Computed values

| Compound | Space group | Method | Plasma frequency [eV] | Fermi-surface rms average of v_F [×10⁵ m/s] | Bulk resistivity × electron mean free path [×10⁻¹⁶ Ω m²] | Lowest plasma frequency ω_p [eV] | ħω_p (max) [eV] | Product of resistivity and electron mean free path along the most favourable axis [×10⁻¹⁶ Ω m²] |
|---|---|---|---|---|---|---|---|---|
| Hf6NiAs2 | P-62m, no. 189 | DFT (r2SCAN) | 3.43 | 3.81 | 16.2 | 1.77 | 5.39 | 6.69 |
| MgTa2Ir3 | P4/mmm | DFT (r2SCAN) | 5.71 | 5.55 | 9.75 | 4.94 | 6.06 | 8.29 |